DFT results

InMnPCl (R3m) by rev-vdW-DF2 → unit-cell edge length a 3.289 Å, c-axis length 25.64 Å, density 4.897 g cm⁻³, average nearest-neighbour interatomic distance 2.560 Å, average layer-to-layer distance 8.547 Å